DFT results

rev-vdW-DF2 predicts that the reaction chd* → cyclo[CH2CHCHCHCHCH]* + H* on Ru(0001) precovered with 1.3 cod per nm² (1.59 nm² cell, chd: 1,3-cyclohexadiene, cod: 1,5-cyclooctadiene) (remark: this method missed its lab check on clean surfaces' barriers; any barrier to entering the layer is left out; the top lies below the separated reactants or products) has an apparent activation barrier, referenced to the gas-phase reactant of -2.05 eV.
optB88-vdW//rev-vdW-DF2 gives the reaction MoCp(CO)2(NO)* → MoCp(CO)2* + NO* on Mo(321) precovered with 1.8 (Cp) per nm² (1.67 nm² cell) (remark: the same calculation in rev-vdW-DF2 missed its lab check on clean surfaces' barriers; the saddle has no imaginary mode on a rigid slab) an apparent activation barrier, referenced to the gas-phase reactant of -4.45 eV.